amorphous gallium zinc oxide with an atomic Ga:Zn ratio of 1:1, Zn atom (neighbours O at 1.90, 1.98 and 2.03 Å; H at 1.67 Å; nearest metal Ga at 2.98 Å; 1.67 Å from the defect) at an O vacancy holding one H (charge 0; as H on metal; the missing O was bonded to 1 Ga and 3 Zn; nearest metals Zn at 1.8 Å, Zn at 1.9 Å, Ga at 1.9 Å, Ga at 2.9 Å and Zn at 3.0 Å) by HSE06 on r²SCAN geometries (remark: not checked against measurements; a learned potential made the glass; it may ionize in a larger cell; the isotropic part lacks core polarization; this form is never the stable one in HSE06) → ⁶⁷Zn Fermi contact coupling constant 10.8 MHz, ⁶⁷Zn hyperfine coupling A$_{xx}$ (smallest-magnitude principal value) 7.1 MHz, intermediate-magnitude principal component of the zinc-67 hyperfine interaction 9.1 MHz, ⁶⁷Zn hyperfine principal value (largest in magnitude) 16.1 MHz
amorphous mixed oxide of indium, gallium and zinc in the atomic proportions 1:1:2, Zn atom (neighbours O at 1.91, 2.01 and 2.06 Å; H at 1.63 Å; nearest metal Zn at 2.78 Å; 1.63 Å from the defect) at an O vacancy holding one H (charge 0; as H on metal; the missing O was bonded to 1 In and 2 Zn; nearest metals Zn at 1.7 Å, Zn at 2.0 Å, In at 2.3 Å, Zn at 3.0 Å and Zn at 3.1 Å) by HSE06 on r²SCAN geometries (remark: not checked against measurements; a learned potential made the glass; the isotropic part lacks core polarization; this form is never the stable one in HSE06) → ⁶⁷Zn Fermi contact coupling constant 14.5 MHz, ⁶⁷Zn hyperfine coupling A$_{xx}$ (smallest-magnitude principal value) 13.5 MHz, intermediate-magnitude principal component of the zinc-67 hyperfine interaction 13.6 MHz, ⁶⁷Zn hyperfine principal value (largest in magnitude) 16.4 MHz
a-InGaZnO$_{4}$ obtained at a quenching rate of 270 K ps⁻¹, Zn atom (neighbours O at 1.86, 1.88 and 2.00 Å; nearest metal In at 2.82 Å; 4.59 Å from the defect) at an O vacancy holding one H (charge 0; as H on metal; the missing O was bonded to 1 In and 2 Ga; nearest metals Ga at 1.7 Å, Ga at 1.7 Å, Zn at 2.9 Å, In at 3.4 Å and Zn at 3.5 Å) by HSE06 on r²SCAN geometries (remark: not checked against measurements; a learned potential made the glass; the isotropic part lacks core polarization; this form is never the stable one in HSE06) → ⁶⁷Zn Fermi contact coupling constant 95.0 MHz, ⁶⁷Zn hyperfine coupling A$_{xx}$ (smallest-magnitude principal value) 83.0 MHz, intermediate-magnitude principal component of the zinc-67 hyperfine interaction 87.0 MHz, ⁶⁷Zn hyperfine principal value (largest in magnitude) 114 MHz
amorphous gallium zinc oxide with an atomic Ga:Zn ratio of 1:5, Zn atom (neighbours O at 1.97, 1.99 and 2.03 Å; nearest metal Zn at 2.54 Å; 4.5 Å from the defect) with the most spin in its sphere at an O vacancy holding one H (charge 0; as H on metal; the missing O was bonded to 2 Ga and 1 Zn; nearest metals Ga at 1.9 Å, Ga at 2.1 Å, Zn at 2.5 Å, Zn at 2.8 Å and Zn at 2.8 Å) by LAK on r²SCAN geometries (remark: not checked against measurements; a learned potential made the glass; it may ionize in a larger cell; the isotropic part lacks core polarization; this form is never the stable one in HSE06) → ⁶⁷Zn Fermi contact coupling constant 390 MHz, ⁶⁷Zn hyperfine coupling A$_{xx}$ (smallest-magnitude principal value) 377 MHz, intermediate-magnitude principal component of the zinc-67 hyperfine interaction 382 MHz, ⁶⁷Zn hyperfine principal value (largest in magnitude) 410 MHz